Calculated properties

- cubic perovskite H3KMg, neutral H vacancy (VH), cell size N_atoms = 40: PBEsol mean outward relaxation of the nearest neighbours around the defect 0.006 Å, maximum change in position of a host atom 0.038 Å
- trigonal ordered ZrS1.5Se0.5 (P3m1), neutral Se-on-S antisite defect (SeS) (site 1 of 3), cell size N_atoms = 24: PBE+D3(BJ) mean outward relaxation of the nearest neighbours around the defect 0.029 Å, maximum change in position of a host atom 0.037 Å
- orthorhombic ordered W0.75Mo0.25S2 (Imm2), neutral W vacancy (VW) (site 1 of 2), cell size N_atoms = 24: PBE+D3(BJ) mean outward relaxation of the nearest neighbours around the defect -0.014 Å, maximum change in position of a host atom 0.047 Å
- B2 AuMg, neutral Mg-on-Au antisite defect (MgAu), cell size N_atoms = 32: PBE mean outward relaxation of the nearest neighbours around the defect 0.113 Å, maximum change in position of a host atom 0.158 Å
- cubic NaSb2 (Fd-3m), neutral Na vacancy (VNa), cell size N_atoms = 48: r2SCAN (remark: doubtful: the cell's symmetry or starting geometry may have kept it from a lower structure) mean outward relaxation of the nearest neighbours around the defect -0.119 Å, maximum change in position of a host atom 0.825 Å
- trigonal CN4Ti2W3 (P3m1), neutral W-on-Ti antisite defect (WTi) (site 1 of 2), cell size N_atoms = 40: PBEsol mean outward relaxation of the nearest neighbours around the defect -0.005 Å, maximum change in position of a host atom 0.032 Å
- orthorhombic ordered Zr0.25Ti0.75Si2 (Amm2), neutral Si vacancy (VSi) (next to 6 Si, 4 Ti and 2 Zr), cell size N_atoms = 36: r2SCAN mean outward relaxation of the nearest neighbours around the defect -0.032 Å, maximum change in position of a host atom 0.219 Å
- tetragonal As2In6P3Sb (P-4m2), neutral Sb-on-As antisite defect (SbAs), cell size N_atoms = 24: PBEsol mean outward relaxation of the nearest neighbours around the defect 0.120 Å, maximum change in position of a host atom 0.122 Å
- tetragonal O4Sb2Zn (P42/mbc), neutral O vacancy (VO) (next to 2 Sb and 1 Zn), cell size N_atoms = 28: r2SCAN mean outward relaxation of the nearest neighbours around the defect -0.084 Å, maximum change in position of a host atom 0.218 Å
- monoclinic Se3Zr (P21/m), neutral Zr vacancy (VZr), cell size N_atoms = 32: PBE+D3(BJ) mean outward relaxation of the nearest neighbours around the defect -0.015 Å, maximum change in position of a host atom 0.456 Å
- rhombohedral C4Ti3W (R-3m), neutral W-on-Ti antisite defect (WTi) (site 2 of 2), cell size N_atoms = 32: r2SCAN mean outward relaxation of the nearest neighbours around the defect -0.010 Å, maximum change in position of a host atom 0.026 Å
- orthorhombic Ge6Mo2W (C222), neutral W vacancy (VW), cell size N_atoms = 36: PBE mean outward relaxation of the nearest neighbours around the defect -0.064 Å, maximum change in position of a host atom 0.118 Å
- InGa2As3 (P3m1), neutral Ga-on-As antisite (next to 3 Ga and 1 In), 24-atom cell: PBE mean outward relaxation of the nearest neighbours around the defect 0.020 Å, maximum change in position of a host atom 0.067 Å
- orthorhombic Al4CoCu2Ir (Cmm2), neutral Co-on-Al antisite defect (CoAl) (site 2 of 3), cell size N_atoms = 32: PBEsol mean outward relaxation of the nearest neighbours around the defect -0.012 Å, maximum change in position of a host atom 0.064 Å
- monoclinic Ge2MoSi4W2 (Cm), neutral Si-on-W antisite defect (SiW) (next to 10 Si), cell size N_atoms = 27: PBEsol mean outward relaxation of the nearest neighbours around the defect 0.028 Å, maximum change in position of a host atom 0.100 Å
- HfTiO4 (Pmc21), neutral O vacancy (next to 2 Ti), 24-atom cell: PBE mean outward relaxation of the nearest neighbours around the defect -0.011 Å, maximum change in position of a host atom 0.200 Å
- GeS2 (I-42d), neutral S-on-Ge antisite, 24-atom cell: PBE mean outward relaxation of the nearest neighbours around the defect 0.029 Å, maximum change in position of a host atom 0.522 Å
- HfPtSi2 (Pmn21), neutral Pt vacancy, 32-atom cell: PBEsol mean outward relaxation of the nearest neighbours around the defect -0.049 Å, maximum change in position of a host atom 0.121 Å
- rhombohedral ordered Ge1.5Si1.5N4 (R3), neutral Si-on-Ge antisite defect (SiGe), cell size N_atoms = 28: PBEsol mean outward relaxation of the nearest neighbours around the defect -0.087 Å, maximum change in position of a host atom 0.093 Å
- zinc blende InSb (F-43m), neutral Sb vacancy (VSb), cell size N_atoms = 32: r2SCAN mean outward relaxation of the nearest neighbours around the defect -0.350 Å, maximum change in position of a host atom 0.350 Å
- 1T-Se2Sn (P-3m1), neutral Se-on-Sn antisite defect (SeSn), cell size N_atoms = 27: PBE+D3(BJ) mean outward relaxation of the nearest neighbours around the defect -0.031 Å, maximum change in position of a host atom 0.038 Å
- rhombohedral Li4Mg2PbSn (R-3m), neutral Sn vacancy (VSn), cell size N_atoms = 32: PBE mean outward relaxation of the nearest neighbours around the defect -0.044 Å, maximum change in position of a host atom 0.117 Å
- rhombohedral AlGa2InP4 (R3m), neutral P vacancy (VP) (next to 3 Al and 1 Ga), cell size N_atoms = 32: PBEsol mean outward relaxation of the nearest neighbours around the defect -0.112 Å, maximum change in position of a host atom 0.397 Å
- cubic CaNa3Se4Y (P-43m), neutral Ca-on-Na antisite defect (CaNa), cell size N_atoms = 36: r2SCAN mean outward relaxation of the nearest neighbours around the defect -0.011 Å, maximum change in position of a host atom 0.152 Å
- triclinic O2Si (P-1), neutral O vacancy (VO) (site 2 of 3), cell size N_atoms = 36: PBEsol mean outward relaxation of the nearest neighbours around the defect -0.334 Å, maximum change in position of a host atom 0.556 Å
- tetragonal Cd2HgTe3 (I-4m2), neutral Te vacancy (VTe) (next to 2 Cd and 2 Hg), cell size N_atoms = 30: PBEsol mean outward relaxation of the nearest neighbours around the defect -0.133 Å, maximum change in position of a host atom 0.953 Å
- Cu2As (P4/nmm), neutral As vacancy, 24-atom cell: PBEsol mean outward relaxation of the nearest neighbours around the defect -0.047 Å, maximum change in position of a host atom 0.117 Å
- MgCd2ZnS4 (P3m1), neutral Zn vacancy, 32-atom cell: r2SCAN mean outward relaxation of the nearest neighbours around the defect 0.163 Å, maximum change in position of a host atom 0.283 Å
- L12 Pt3Y, neutral Pt-on-Y antisite defect (PtY), cell size N_atoms = 32: PBEsol mean outward relaxation of the nearest neighbours around the defect -0.059 Å, maximum change in position of a host atom 0.059 Å
- Pt5S4Se6 (P1), neutral Pt vacancy (site 4 of 5), 30-atom cell: PBE+D3(BJ) mean outward relaxation of the nearest neighbours around the defect 0.082 Å, maximum change in position of a host atom 0.149 Å
- monoclinic MgO3Si (C2/m), neutral O vacancy (VO) (next to 1 Mg and 2 Si), cell size N_atoms = 30: PBEsol mean outward relaxation of the nearest neighbours around the defect -0.038 Å, maximum change in position of a host atom 0.112 Å
- monoclinic Al2In3N6Sc (Cm), neutral Al-on-In antisite defect (AlIn) (site 3 of 3), cell size N_atoms = 36: PBEsol mean outward relaxation of the nearest neighbours around the defect -0.208 Å, maximum change in position of a host atom 0.216 Å